Computed values

compound & space group & case & theory & remark & result \\
\hline
amorphous InGaZnO$_4$ (a-InGaZnO$_4$) & - & O atom (bonded to 1 In, 1 Ga and 1 Zn; 3.06 Å from the defect) at an O vacancy holding two H (charge 0; as two H on metals; the missing O was bonded to 3 In and 1 Zn; nearest metals In at 2.1 Å, In at 2.3 Å, Zn at 2.3 Å, In at 2.4 Å and Zn at 2.9 Å) & r2SCAN meta-GGA & such values missed their lab check; a learned potential made the glass; includes a lasting rearrangement of the glass & oxygen-17 quadrupolar coupling C_Q -3.66 MHz; EFG asymmetry parameter η 0.65 \\
aluminium nitride & - & As$_\text{N}$, global-minimum configuration found for each charge state & HSE06 hybrid DFT & the spin is unsure; not checked against measurements & algebraically smallest eigenvalue of P$_{ij}$, the elastic dipole tensor, in the +2 charge state with E$_F$ at the valence-band edge (positive if the crystal expands) 13.5 eV; intermediate principal value of the elastic dipole tensor (positive = expansive) for charge state +2, Fermi level at the VBM 20.8 eV; largest elastic dipole eigenvalue at charge +2, Fermi energy at the valence-band maximum (positive if the lattice expands) 27.6 eV \\
tetragonal tin monophosphide & I4mm, tetragonal & r2SCAN-relaxed structure & r2SCAN meta-GGA & - & (ρ₀λ)_a, constant mean free path 8.98 ×10⁻¹⁶ Ω m²; ρ₀λ product along c (constant mean free path approximation) 70.5 ×10⁻¹⁶ Ω m²; resistivity-mean free path product ρλ in the constant-λ approximation (from the orientationally averaged conductivity) 12.7 ×10⁻¹⁶ Ω m² \\
the aqueous cleavage of the Si-N bond of Si(NH2)2-NH in the ring Si(NH2)2NH(SiH2NH) (a cluster model of silicon nitride) by water & - & 3 further explicit waters, in pure water, a second alternative to the lowest path found, associative path & ωB97M-V/SMD//B3LYP-D4 & this method missed its lab check; ωB97M-V's Si-N barriers are far below those from measured etch rates & activation free energy at 25 °C (largest rise from the reactants or any earlier minimum) 73.7 kJ mol⁻¹ \\
16-cation-layer free-standing (110) slab of NaCl-type ZnO (Fm-3m) & - & clean surface & r2SCAN+rVV10 & not checked against measurements & average bond length in cation layer 1 from the surface (averaged over both surfaces) 2.072 Å; average bond length in cation layer 2 from the surface (averaged over both surfaces) 2.105 Å; average bond length in cation layer 3 from the surface (averaged over both surfaces) 2.133 Å; average bond length in cation layer 4 from the surface (averaged over both surfaces) 2.127 Å; average bond length in cation layer 5 from the surface (averaged over both surfaces) 2.130 Å; average bond length in cation layer 6 from the surface (averaged over both surfaces) 2.129 Å \\
bare (110) face of W & - & recoil ejection of W from the surface, outermost W atom (10 W–W bonds to the surface) given a recoil energy of 11.18 eV along the outward normal, 0.85 nm² cell, 0 K, single trajectory & r2SCAN molecular dynamics & - & potential energy gain after 159.03 fs 9.58 eV; potential energy gain after 207.03 fs 9.81 eV; potential energy gain after 261.03 fs 10.15 eV \\
(101) face of alpha-cristobalite SiO$_2$ carrying 4.9 hydroxyls per square nanometre as single silanols & - & C atom (in a molecule with no bond to the surface; bonded to H and 2 C; one of 5 alike) of intact adsorbed PhSH, adsorbed at a surface density of 0.61 × 10¹⁴ per cm² & r2SCAN ΔSCF on r2SCAN+rVV10 geometries & its lab check passed, but had no case like this & C 1s core-level binding energy (CLBE, from the surface's pre-adsorption vacuum level, aligned to one measured peak) 290.17 eV \\
cleavage of the Si–O bond in Si(CH$_3$)(OH)$_2$-OSiH$_3$, a molecular model of low-k organosilicate glass, by the H$_2$F$_3$⁻ ion in water & - & extra explicit waters: 3, etchant: 1 M, mechanism: associative & ωB97M-V/C-PCM//B3LYP-D4 & this method missed its lab check & Gibbs energy change ΔG for forming the prereaction complex from the separated reactants at 25 °C 12.2 kJ mol⁻¹; first transition-state free energy with respect to infinitely separated reactants (silicon–fluorine bond formation and hydrogen transfer, 25 °C) 54.1 kJ mol⁻¹; ΔG for forming the first intermediate, an adduct, from the separate reactants at 25 °C 30.4 kJ mol⁻¹; Gibbs free energy of the second transition state (H transfer) relative to the separated reactants at 25 °C 48.6 kJ mol⁻¹; Gibbs free energy change from the separated reactants to the second intermediate, an adduct, at 25 °C 47.1 kJ mol⁻¹; Gibbs free energy of the third transition state (Si–O cleavage with 2 H transfers) relative to the separated reactants at 25 °C 55.8 kJ mol⁻¹ \\